Q: What does r²SCAN give for ordered Au₃In₀.₇₅Al₀.₂₅ (P4/mmm)?
A: The ρλ along the worst axis is 11.1 ×10⁻¹⁶ Ω m².

Q: What does r²SCAN give for La₂Pd₃AlGe₄ (P4̄m2)?
A: The ρλ along the worst axis is 39.0 ×10⁻¹⁶ Ω m².

Task: estimate the r²SCAN result for Tb₂Fe₁₇N₃ (R3̄m).
Answer: ρλ along the worst axis 31.9 ×10⁻¹⁶ Ω m² and current spin polarization 35 %

Task: estimate the r²SCAN result for FeRuRh4 (Pmmm).
Answer: ρλ along the worst axis 12.8 ×10⁻¹⁶ Ω m²